DFT results

HSE06 on r2SCAN+rVV10 geometries predicts that a t-ZrO2 (110) slab in vacuum (P42/nmc, 6 cation layers) (indexed on a 3.6 × 3.6 × 5.2 Å cell, with 2 × (O replaced by 2 F) on each face per 26 Å² cell) (remark: not checked against measurements; it may have no barrier to the lower form; only metastable; the k-mesh can miss a band edge) has an ionisation energy on the higher-vacuum-level side of 8.85 eV, a depth of the valence band maximum below the lower of the two surface vacuum levels of 8.73 eV, an electron affinity (EA) at the higher-vacuum-level face of 3.09 eV, an E_vac − E_CBM on the side where the vacuum level is lower of 2.97 eV and a computed band gap (counting any surface states) of 5.8 eV.